Computed values

DFT-PBEsol gives Na$_2$AgCl$_3$ (Immm, No. 71) a lowest optical phonon frequency at Γ (imaginary shown as negative) of 54.38 cm⁻¹, an average electronic part of the relative permittivity of 3.321 and a polarization-averaged long-wavelength refractive index of 1.822.